Zr3TaC (Pm-3m)
functional: DFT-HSE06
remark: without LO-TO splitting
highest-frequency Γ mode without LO–TO splitting: 522 cm^-1

Cd₂CaSb₂ (P3̄m1), pressurized to 8 GPa
functional: DFT-r2SCAN
remark: without LO-TO splitting
highest-frequency Γ mode without LO–TO splitting: 201 cm^-1